cuprostibite (dicopper antimonide)
functional: r2SCAN meta-GGA
DOS near EF (about ±0.2 eV): 0.270 states/eV per atom